{"compound": "dissociation of adsorbed NH3 into adsorbed NH2 and H on AlCl-precovered Al/Co-terminated CoAl(110) (6.6 AlCl/nm²)", "system": "0.91 nm² of surface per periodic cell", "method": "harmonic transition-state theory on rev-vdW-DF2", "remark": "this method missed its lab check on clean surfaces' barriers", "log10 of the forward rate constant in s⁻¹ (200 °C)": 2.8, "log10 of the forward rate constant in s⁻¹ (300 °C)": 4.5, "log10 of the forward rate constant in s⁻¹ (400 °C)": 5.6, "log10 of the backward rate constant in s⁻¹ (300 °C, per site at unit coverages)": 1.8}
{"compound": "Pca2₁ Hf0.25Zr0.75O2 with 3.12% Mg on cation sites, compensated by vacancies on 1.56% of O sites", "system": "zero pressure, one Zr24Hf7MgO63 SQS", "method": "r2SCAN+rVV10", "mean Bader charge of Mg [e]": 1.77, "mean Bader charge of Zr [e]": 2.69, "mean Bader charge of Hf [e]": 2.73, "mean Bader charge of O [e]": -1.35}
{"compound": "monoclinic HfO2", "space_group": "P21/c", "system": "W on Hf's site next to interstitial H, net spin 2 μB at charge -1 and 1 μB at charge -2, in a metastable form at charge -2", "method": "DD-r2SCAN + one-dimensional multiphonon theory with HSE06 coupling", "remark": "the carrier changes its orbital on the way; from an extrapolated curve; such values missed their lab check badly, and real capture can be far faster", "direct multiphonon capture cross-section at 300 K (electron capture at charge -1) [cm²]": 7.6e-19}
{"compound": "Re", "space_group": "P6_3/mmc, no. 194", "system": "point defect Cr(Re)", "method": "PBEsol on r2SCAN geometries", "magnetic moment of Cr [μB]": 0}
{"compound": "amorphous Ga-Zn-O with Ga:Zn = 5:1", "system": "Ga atom (bonded to 4 O; 3.89 Å from the defect) at an O vacancy holding one H (charge -1; as H on metal; the missing O was bonded to 2 Ga and 1 Zn; nearest metals Ga at 1.6 Å, Ga at 1.6 Å, Zn at 2.3 Å, Ga at 2.9 Å and Ga at 3.1 Å)", "method": "HSE06 on r2SCAN geometries", "remark": "such values missed their lab check; a learned potential made the glass; metals trap two of the electrons", "quadrupole coupling C_Q of ⁷¹Ga [MHz]": -10.2}
{"compound": "the reaction Ir(CH2CHCH)(CO)3* → Ir(CO)3* + CH2CHCH* on Ir(211)", "method": "harmonic transition-state theory on RPBE//rev-vdW-DF2", "log10 of the forward rate constant in s⁻¹ (200 °C)": 10.6, "log10 of the forward rate constant in s⁻¹ (300 °C)": 11.0, "log10 of the forward rate constant in s⁻¹ (400 °C)": 11.2, "log10 of the backward rate constant in s⁻¹ (300 °C, per site at unit coverages)": -4.1}
{"compound": "AlMe2(OiPr) adsorbed on fluorinated rutile TiO2(110), with 5.2 terminal F and 5.2 bridging F per nm²", "system": "coverage 0.87 per nm², intact", "method": "r2SCAN+rVV10", "remark": "the surface is metastable, as it has a lower form; at best metastable, as a reacted form is lower in r2SCAN+rVV10; a bond of the surface opens", "shortest bond from adsorbate O to surface Ti [Å]": 1.90, "shortest bond from adsorbate Al to surface F [Å]": 1.77, "largest change in Al-O bond length on adsorption [Å]": 0.229, "largest change in C-O bond length on adsorption [Å]": 0.077, "largest change in Al-C bond length on adsorption [Å]": 0.011}
{"compound": "Ti2AlC", "space_group": "P63/mmc", "system": "W on Ti's site", "method": "PBEsol on r2SCAN geometries", "remark": "not checked against measurements", "solution energy (against bulk W and bulk Ti) [eV]": 0.60}
{"compound": "beta-Ga2O3", "space_group": "C2/m", "system": "Fe on Ga's site next to N on O's site, charge +1, spin 5/2, on the Ga site with 6 O at a mean 2.00 Å and the O site with 3 Ga at a mean 1.87 Å, about Cs symmetry, nucleus: Ga with 6 O at 1.93 to 2.07 Å, 3.07 Å from the atom with the most spin, mean of 2 alike", "method": "r2SCAN on HSE06 geometries", "remark": "the isotropic part lacks core polarization; in a test radical the isotropic part was over 25% off the all-electron value", "isotropic ⁶⁹Ga hyperfine coupling a [MHz]": 4.63, "axial ⁶⁹Ga hyperfine coupling b (A∥ = a + 2b) [MHz]": 0.72}
{"compound": "Si2Zr", "space_group": "Cmcm, no. 63", "system": "freestanding NW (wire axis ∥ [100], D = 0.42 nm), 3 atoms/cell, cell formula ZrSi2", "method": "RPBE on rescaled r2SCAN geometries", "remark": "another spin state competes", "density of states at the Fermi level [states/(eV atom)]": 0.753}
{"compound": "CTa", "space_group": "Fm-3m, no. 225", "system": "point defect Be(Ta), element-rich limits at μ_i = μ_i(pure element) or where a vacancy formation energy reaches zero, other compounds neglected", "method": "RPBE on r2SCAN geometries", "remark": "not checked against measurements", "solution energy (Ta-rich, Be from bulk Be) [eV]": 1.76, "solution energy (C-rich, Be from bulk Be) [eV]": 1.34}
{"compound": "amorphous oxide with a metal composition of In:Ga:Zn = 1:3:2", "system": "Zn atom (bonded to 4 O; 3.78 Å from the defect) at an O vacancy holding one H (charge -1; as H on metal; the missing O was bonded to 2 In, 1 Ga and 1 Zn; nearest metals Ga at 2.1 Å, In at 2.2 Å, Zn at 2.2 Å, In at 2.4 Å and Zn at 3.2 Å)", "method": "r2SCAN", "remark": "such values missed their lab check; a learned potential made the glass; it may ionize in a larger cell; metals trap two of the electrons, and in HSE06 such forms are almost never as stable as charge +1; the sign means little, as η is near 1", "quadrupole coupling C_Q of ⁶⁷Zn [MHz]": -21.8, "field-gradient asymmetry η": 0.90}